Q: What does r²SCAN+rVV10 give for TiIr$_3$(111) on an Ir(111) substrate?
A: The work of separation W$_{sep}$ is 6.13 J m⁻², the minimum atom–atom distance between film and substrate is 2.66 Å and the work function difference (TiIr$_3$ minus Ir) is -0.511 eV.

Q: What does r²SCAN+rVV10 with HSE06 band edges give for hexagonal MoTe$_2$(0001) with a ZrGeO$_4$(112) overlayer?
A: The valence band lineup (ZrGeO$_4$ measured from MoTe$_2$) is -3.36 eV and the conduction band lineup (ZrGeO$_4$ measured from MoTe$_2$) is 1.26 eV.

Q: What does r²SCAN+rVV10 give for hexagonal C(0001) on a ZnSiN$_2$(100) substrate?
A: The minimum atom–atom distance between film and substrate is 3.00 Å and the interface dipole is -0.540 eV.

Task: estimate the r²SCAN+rVV10 result for CaMg$_2$As$_2$(0001) on a BiCuS$_2$(001) substrate.
Answer: work of separation W$_{sep}$ 0.729 J m⁻², minimum atom–atom distance between film and substrate 2.34 Å and interface dipole -1.02 eV